Computed values

At the rev-vdW-DF2 level, IrF6 (space group Pnma) (remark: not checked against measurements; open d shells are described poorly without a U) shows a formation energy of -1.52 eV per atom. Measurements on it find a formation enthalpy of -580 kJ/mol (orthorhombic).